PbGa2UBr8 (space group P2/m) by r2SCAN+U -> U-site μ_spin magnitude (incl. SOC) 1.86 Bohr magnetons, net spin magnetisation including spin-orbit coupling 1.91 μB per formula unit
Hg2As2O7 (space group P-1) by r2SCAN meta-GGA -> 2p-projected electron count per O site in the occupied bands 5.0, VBM-referenced center of mass of the occupied O 2p partial DOS -3.00 eV
Rb6ReP4 (space group P63mc) by r2SCAN+rVV10 -> electron count per formula unit in the interstitial region 0.09
Ag2GeO3 (space group P212121) by HSE06 hybrid DFT -> calculated band gap E_g 1.3 eV; vs observed: Ag2GeO3 (phase not stated): band gap 1.8 eV
Sn5Zn2Sr5 (space group C2/m) by r2SCAN meta-GGA -> volume 32 Å3/atom
PbSr2Si3O9 (space group P-1) by r2SCAN meta-GGA -> nearest-neighbour Si–O distance 1.60 Å, nearest-neighbour Pb–O distance 2.34 Å, nearest-neighbour Sr–O distance 2.44 Å
ordered CaPd2Sb1.5As0.5 (space group P-4m2) by r2SCAN meta-GGA -> 4d-projected electron count per Pd site in the occupied bands 9.4, centre of gravity of the occupied Pd 4d states with respect to the Fermi energy -3.42 eV, 5s-projected electron count per Sb site in the occupied bands 1.6, centre of gravity of the occupied Sb 5s states with respect to the Fermi energy -9.82 eV, 5p-projected electron count per Sb site in the occupied bands 3.7, centre of gravity of the occupied Sb 5p states with respect to the Fermi energy -3.39 eV
C32H28F6N8O4Zn (space group P-1) by HSE06 hybrid DFT -> calculated band gap E_g 5.2 eV